compound & space group & system & method & theoretical VBM–CBM gap [eV] \\
\hline
Cs$_2$AgAuCl$_6$ & I4/mmm, no. 139 & under uniaxial strain of +2.4% in the [001] direction & optB88-vdW & 0.61 \\